{"formula": "bare Mo(110)", "case": "MoO2Cl2 adsorbed on a full inhibitor layer of pyrrole (bound by pyrrole → C4H4N* + ½ H2; 4.6 per nm²), less one molecule per cell,, 1.54 nm² cell", "xc": "r2SCAN+rVV10", "remark": "the inhibitors move aside, over an unknown barrier", "d_min(Mo_molecule–N_inhibitor) [angstrom]": 2.13, "shortest O–Mo distance between the molecule and the surface (O in the molecule, Mo in the surface) [angstrom]": 2.04, "z(Mo, precursor) − z(top heavy atom, undisturbed layer) [angstrom]": -2.3, "Q_Bader(adsorbate) [e]": -2.00}